bare monoclinic HfO2(-111), surface O atom (bonded to 2 Hf, and to Si of the adsorbate; 0.1 Å above the adsorbate-free surface's top heavy atom) beside reacted SiH4 (split into SiH3 (on O) and H (on Hf)), coverage 0.76 per nm² by r2SCAN+rVV10 (remark: other products may be lower) => d_min(O–Hf) 2.09 Å, longest O–Hf bond length 2.22 Å, r(O_surf–Si_ads) 1.66 Å
amorphous Al2O3 with 7.2 OH per nm², reaction MoCl5 → MoCl4* + Cl* at a full inhibitor layer of pivalic acid (bound by tBuCOOH + OH* → C5H9O2* + H2O; 3.6 per nm²), less one molecule per cell,, 1.11 nm² cell, gas at 10 Pa by transition-state theory on HSE06-D3(BJ)//r2SCAN+rVV10 (remark: not checked against measurements; a surface atom is drawn up, over an unknown barrier; from a constrained structure, not a true saddle; in the adsorbed product the ligand only bridges to the surface; one patch of a glass that a learned potential made; other bonds change too; the constraint may raise the top; the slab has a lower form; with estimated vibrations) => log kb (base 10, backward reaction, s⁻¹) at 400 °C -4.6
bare Mo(110), O atom (bonded to C, and to 2 Mo of the surface; one of 2 alike) of intact adsorbed Mo(CO)6, coverage 0.89 per nm² by r2SCAN on r2SCAN+rVV10 geometries (remark: partly dissociated, with a bond stretched by over 18%) => ground-state QTAIM charge of O -1.14 e, Bader charge on core-ionised O, counting the hole's positive charge -0.76 e, Bader electrons gained by the adsorbate upon core-hole creation (overestimates the charge transfer) 0.81
a-SiO2 with an OH site density of 4.1 sites/nm², reaction Ru(tmm)(CO)3 → Ru(tmm)(CO)2* + CO (Ru(tmm)(CO)3 = tricarbonyl(trimethylenemethane)ruthenium) at a full inhibitor layer of butanoic acid (bound by nPrCOOH + OH* → C4H7O2* + H2O; 3.4 per nm²), surface cell area 1.45 nm², p = 10 Pa by transition-state theory on ωB97M-V//r2SCAN+rVV10 (remark: not checked against measurements; an unconfirmed saddle; one patch of a glass that a learned potential made; the slab has a lower form; with estimated vibrations) => activation energy for reaction out of the adsorbed state from the Arrhenius equation at 250 °C 1.65 eV, decadic logarithm of the rate coefficient in s⁻¹ for reaction out of the adsorbed state at 250 °C -4.0, log kb (base 10, backward reaction, s⁻¹) at 250 °C 10.7, decadic logarithm of the reaction probability per incident molecule at 250 °C -15.4
clean Co(0001), C atom (in C4H9S; bonded to 3 H and C) of reacted BuSH (split into C4H9S (on Co) and H (on Co)), θ = 1.19 nm⁻² by r2SCAN on r2SCAN+rVV10 geometries (remark: other products may be lower; the hole is probably overscreened in this small cell) => Bader charge on core-ionised C, counting the hole's positive charge -1.11 e, Bader electrons gained by the adsorbate upon core-hole creation (overestimates the charge transfer) 0.38
product complex of the gas-phase ligand exchange MoO2Br2 + Al(N(CH3)2)3 → MoO2(N(CH3)2)Br + Al(N(CH3)2)2Br, total electron spin 0 by ωB97M-V//ωB97X-D3(BJ) (remark: not checked against measurements) => relative enthalpy at 298 K (vs. separated reactants) -226.3 kJ mol⁻¹
near-interface oxygen vacancy in a-Al2O3/a-SiO2, at a depth of 5.4 Å in amorphous Al2O3 from interface 2, 2-fold coordinated by Al by HISS (remark: one site in one model; a nearby site is lower; a lower state of another sort isn't counted; includes a wider rearrangement of the stack; not converged with the cell's size; a lower structure may be missing; the same calculation in HSE06 missed its lab check) => Fermi level above the amorphous Al2O3 VBM at which charge states +2 and 0 have equal formation energy 5.05 eV
clean W(110), acetone adsorbed, slab cell with a surface area of 1.13 nm² by rev-vdW-DF2//r2SCAN+rVV10 (remark: this method missed its lab check on desorption; the adsorbed molecule has a nearly broken bond) => energy of molecular adsorption, with negative values meaning bound -1.94 eV
an isolated pair of neutral In and Au atoms, lowest electronic state found, head-on collision, by centre-of-mass energy by scalar-relativistic r2SCAN (remark: not checked against measurements) => turning-point distance for a collision energy of 1000 eV 0.758 Å, turning-point distance for a collision energy of 3000 eV 0.558 Å
SiI2CH3* → CH3* + SiI2* on Si-terminated Mo3Si(110) by harmonic transition-state theory on optB88-vdW//rev-vdW-DF2 (remark: the same calculation in rev-vdW-DF2 missed its lab check on barriers) => base-10 logarithm of the forward reaction rate constant in s⁻¹ at 200 °C -3.2, base-10 logarithm of the forward reaction rate constant in s⁻¹ at 300 °C -0.5, base-10 logarithm of the forward reaction rate constant in s⁻¹ at 400 °C 1.5, log10(k_rev/s⁻¹) at 300 °C, per site at unit coverages 1.8
β-Ga2O3 in No. 12, N-on-O substitution, oxygen site having 3 gallium neighbours, mean distance 1.91 Å, excess of spin-up over spin-down worth 0 μB at charge +3 and 1 μB at charge +2, charge +3 relaxed to a metastable form by DD-r2SCAN (remark: one charge is never the lowest (negative U); a lower electronic state was found) => mass-weighted displacement ΔQ between charge states +3 and +2 3.09 amu^½ Å, peak atomic displacement for the +3/+2 charge-state pair 0.23 Å
zinc blende InP in No. 216, Ni interstitial, chemical potentials referenced to the elemental phases by rev-vdW-DF2 with HSE06 band edges (remark: a lower state may be missing; not checked against measurements) => formation energy with the Fermi level at midgap 1.26 eV, ground-state defect charge for EF − EV = Eg/2 0.00 e